When VTaSe4 (space group Cmmm) (+1.5% uniaxial strain along [001]) is calculated with CHGNet 0.3.0 (machine-learned potential), the volume is 23.0 Å³ per atom.
We ran PBE on tetragonal TmIrNiAs2 (space group P4/nmm, #129) and found that its volume is 17.2 Å³ per atom.
We ran PBE on rhombohedral NaCu4Sb2 (space group R-3m, #166) and found that its volume is 19.5 Å³ per atom.
We ran PET-OMat-S (machine-learned potential) on orthorhombic TaNbS5 (space group Imma, #74) and found that its volume is 25.1 Å³ per atom.